Simulation summary

Compound, Case, Functional, Average Te–host bond length in the topmost atomic layer [Å], Mean Te–host bond length d_avg at a site in the third atomic layer [Å], Mean length of the Te atom's bonds to the host (in the fifth atomic layer) [Å], Mean length of the Te atom's bonds to the host (in the seventh atomic layer) [Å]
clean mixed-dimer InP(001)-(2×4) surface, "neutral Te atom on P's site, surface supercell of 2.77 nm²", r2SCAN+rVV10, 2.90, 2.94, 2.88, 2.86